Computed values

PBEsol ΔSCF on r2SCAN+rVV10 geometries run on hydroxylated (-111) surface of monoclinic ZrO2 with 4.5 bridging OH groups per nm², surface Zr atom (bonded to 6 O, and to Cl of the adsorbate; 1.6 Å below the adsorbate-free surface's top heavy atom) beside the adsorbed product of the step O-H* + O-HfCl3* → (O)2HfCl2* + HCl (earlier: HfCl4 binds at O-H and loses Cl as HCl), coverage 0.75 per nm² (remark: its lab check passed, but had no case like this; the product may have lower forms; less sure for a transition metal in a compound) finished: Zr 3d5/2 BE shift from the substrate signal = -0.25 eV